crystal & symmetry & case & theory & remark & log₁₀ D*(H) (value or upper bound, 600 K, 2% H vacancies, MD with a DFT-corrected MLIP) [cm²/s] & log H-ion conductivity (or upper bound) at 600 K with 2% H vacancies [log₁₀ of S/cm] \\
\hline
Rb3MgH5 & No. 140 & - & PET-MAD corrected by r2SCAN, by classical dynamics & an upper limit & -5.65 & -0.81 \\
LaFeH7 & No. 160 & element: H, temperature: 600, vacancies: 2 & PET-MAD corrected by r2SCAN, by classical dynamics & an upper limit & -7.55 & -2.09 \\